Computed values

GeSi$_{2}$ (space group I4$_{1}$/amd) | SOGGA11 | enthalpy of formation 0.0 eV per atom
PdVGeSi (space group Pmn2$_{1}$) | HISS | volume per atom 14 Å3/atom
Zn$_{2}$Cd$_{2}$S$_{3}$Se (space group P3m1) | r2SCAN meta-GGA | directionally averaged hole effective mass (harmonic mean) 0.426 m0
AlLiCs$_{2}$Cl$_{6}$ (space group Fm$\bar{3}$m), biaxially strained by +0.75% in the (111) plane | r2SCAN meta-GGA | lowest optical phonon frequency at Γ (imaginary shown as negative) 51.25 cm^-1
TiScNO$_{2}$ (space group I2$_{1}$2$_{1}$2$_{1}$) | HSE06 hybrid DFT | calculated E$_{gap}$ 2.5 eV
GaAl$_{4}$N$_{5}$ (space group R$\bar{3}$m) | PET-MAD-S 1.6 (machine-learned potential) | bulk modulus B 242 GPa
Bi$_{2}$EuLi$_{3}$S$_{6}$ (space group C2/m) | BEEF-vdW | DOS within ~0.4 eV of E$_{F}$ 0.768 states/eV per atom | spin polarisation near the Fermi level 73.39 % | highest spin moment of any atom 6.316 μ_B
NiRuMo$_{2}$ (space group P4/mmm) | RPA@r²SCAN | enthalpy of formation 0.0 eV per atom
Pd4NiAu (space group P4/mmm) | DFT-LDA | calculated E$_{gap}$ 0.0 eV
ZnPtSr$_{2}$ (space group P4/mmm) | PET-OMAD-S (machine-learned potential) | enthalpy of formation -0.4 eV per atom
Bi$_{2}$GaInS$_{2}$ (space group Cm) | HSEsol+SOC (remark: doubtful: the differences between the cells may be largely numerical noise or rounding) | calculated E$_{gap}$ 0.4 eV
YGa3N4 (space group Pmm2) | r2SCAN meta-GGA | volume per atom 13 Å3/atom
Sn$_{2}$ZrS$_{4}$Se$_{2}$ (space group P3m1), under uniaxial strain of -3% in the [11$\bar{2}$0] direction | rVV10 | strain energy per atom 7.485 meV atom⁻¹ | σ$_{uniaxial}$ (tensile > 0) -3.352 GPa
BeZn2HgTe4 (space group P-42m) | TM | volume per atom 28 Å3/atom
TiHf$_{2}$C$_{3}$ (space group I4/mmm) | vdW-DF2 | enthalpy of formation -0.9 eV per atom
Sc4Pd3AuAg4 (space group Imm2) | DFT (PBEsol) | longitudinal sound velocity v$_{l}$ (polycrystalline) 4.433 km s⁻¹ | polycrystalline shear wave velocity 2.165 km s⁻¹ | Debye temperature from elastic constants 279.7 K
In$_{2}$GeS (space group R$\bar{3}$m) | PET-OMat-S (machine-learned potential) (remark: without LO-TO splitting) | maximum zone-center phonon frequency (no LO-TO splitting) 162 cm^-1
RuMoTi$_{2}$ (space group Fm$\bar{3}$m) | DFT (PBEsol) (remark: without LO-TO splitting) | maximum zone-center phonon frequency (no LO-TO splitting) 275 cm^-1
tin sesquiselenide (space group R$\bar{3}$m), at the lattice parameters of Sn$_{2}$Te$_{3}$ | r2SCAN meta-GGA (remark: doubtful) | DOS within ~0.2 eV of E$_{F}$ 0.245 states/eV per atom
NiSn2 (space group Fm-3m) | r2SCAN meta-GGA (remark: without LO-TO splitting) | maximum zone-center phonon frequency (no LO-TO splitting) 166 cm^-1
BiY$_{6}$O$_{12}$ (space group R$\bar{3}$) | HISS | calculated E$_{gap}$ 0.0 eV
gallium orthoniobate (space group C2/m), under biaxial strain of +4.5% in the (010) plane, other dimensions fixed | r²SCAN+rVV10 | strain energy per atom 57.71 meV atom⁻¹ | average of the two in-plane principal stresses (tension taken as positive) 14.43 GPa
In$_{4}$ZnAs$_{4}$S (space group R3m) | HSE06 hybrid DFT | calculated E$_{gap}$ 0.5 eV
Pt$_{3}$Ru (space group Pm$\bar{3}$m) | BEEF-vdW | DOS within ~0.2 eV of E$_{F}$ 1.644 states/eV per atom | mean carrier speed at the Fermi energy 3.127 10⁵ m/s
Zr4V3CrGe4 (space group C2/m), at 15 GPa | HISS | DOS within ~0.4 eV of E$_{F}$ 0.274 states/eV per atom
Ge$_{3}$Si$_{7}$ (space group R3m), biaxially strained by +0.75% in the (0001) plane | r2SCAN meta-GGA | strain energy per atom 1.576 meV atom⁻¹ | average of the two in-plane principal stresses (tension taken as positive) 1.594 GPa
GaIr$_{2}$V (space group Fm$\bar{3}$m) | rSCAN | DOS within ~0.2 eV of E$_{F}$ 0.967 states/eV per atom | mean carrier speed at the Fermi energy 1.544 10⁵ m/s | spin polarisation near the Fermi level 95.15 % | highest spin moment of any atom 1.622 μ_B
Y4AsP2Se (space group P2/m) | DFT (PBEsol) (remark: without LO-TO splitting) | maximum zone-center phonon frequency (no LO-TO splitting) 306 cm^-1
Cd$_{4}$PbSe$_{5}$ (space group I$\bar{4}$) | HSE06 hybrid DFT | lowest optical phonon frequency at Γ (imaginary shown as negative) 43.81 cm^-1
Cu$_{2}$Ir$_{2}$WMo$_{3}$ (space group C222) | r2SCAN meta-GGA | DOS within ~0.4 eV of E$_{F}$ 0.913 states/eV per atom | frequency of the highest optical mode at Γ in the computed cell 229.7 cm^-1 | energy relative to the composition-weighted average of W$_{2}$IrCu and Mo$_{2}$IrCu in their I4/mmm forms -2.705 meV atom⁻¹
SnSrBa (space group P4/nmm) | DFT (PBEsol) | isotropic shear modulus μ (Hill approximation) 13.38 GPa | E$_{VRH}$ 33.91 GPa | C11 42.98 GPa | C12 7.78 GPa | C13 18.15 GPa | C33 47.69 GPa
Ag2HgGeSe3Te (space group Cm) | DFT (PBEsol) | volume per atom 27 Å3/atom